Simulation summary

crystal, system, theory, remark, initial-state O 1s binding-energy shift (relative to its element's mean in the defect-free film) [eV], initial-state O 1s binding-energy shift (relative to the same atom without the defect) [eV]
amorphous form of InGaZnO₄, "O atom (bonded to 2 In and 1 Zn; to 2 In and 2 Zn without the defect; 2.70 Å from the defect) at an O vacancy holding one H (charge -1; as H on metal; the missing O was bonded to 1 In, 1 Ga and 2 Zn; nearest metals Zn at 1.9 Å, Zn at 2.1 Å, In at 2.7 Å, Ga at 2.7 Å and Zn at 3.1 Å)", DFT-r2SCAN, "not checked against measurements; a learned potential made the glass; metals trap two of the electrons, and in HSE06 such forms are almost never as stable as charge +1; without the cell's charged background, about 0.2 eV higher per unit of positive charge; with the core hole its sign may differ", -0.76, -0.42